rhombohedral FeVF$_6$ in R$\bar{3}$, rhombohedral, at 300 K; r2SCAN+U; median free path ℓ of the phonons that carry heat 15 nm; median phonon group velocity (heat-carrying modes) 3.2 km/s; median τ of heat-carrying phonons 4.8 ps
monoclinic Y$_3$ScS$_6$ in P2$_1$/m, monoclinic, at 600 K; DFT (r2SCAN); median free path ℓ of the phonons that carry heat 14 nm; median phonon group velocity (heat-carrying modes) 2.9 km/s; median τ of heat-carrying phonons 4.8 ps